DFT results

amorphous InGaZnO4 quenched at 3 K/ps, In atom (bonded to 6 O at 2.10 to 2.24 Å), no defects, quench #4 by LAK on r2SCAN geometries (remark: such values missed their lab check, which had only other elements; a learned potential made the glass; the sign means little, as η is near 1) → quadrupole coupling C_Q of ¹¹⁵In -131 MHz